DFT results

Crystal, Space group, Case, Theory, Remark, γ_surf [J/m2]
Cu2NiSi(201) surface, Cmce, non-spin-polarized, r²SCAN, -, 1.5
Ba4Ca8H21F3(20-21) surface, P-62m, -, r²SCAN, -, 0.5
Er2Pt2O7(331) surface, Fd-3m, -, r²SCAN, may be polar, 2.0
6R-TaS2(0001) surface, -, -, r2SCAN+rVV10, -, 0.2
K12BiNb3O16(02-21) surface, R3m, -, r²SCAN, -, 0.3
CuAl3PN5(501) surface, C2221, -, r2SCAN+rVV10, -, 2.7
tau-MnAl(101) surface, -, -, r²SCAN, -, 1.6
Fe6CuAlC, F-43m, (211) surface, r²SCAN, -, 2.2
Sc2GeO5(120) surface, Pnnm, -, r²SCAN, -, 1.1
Ag3Zn4(10-10) surface, P63/m, -, r²SCAN, -, 1.0
MgSb2, Immm, (001) surface, r2SCAN+rVV10, -, 0.5
SbSeBr(201) surface, P21/m, -, r2SCAN+D4, -, 0.2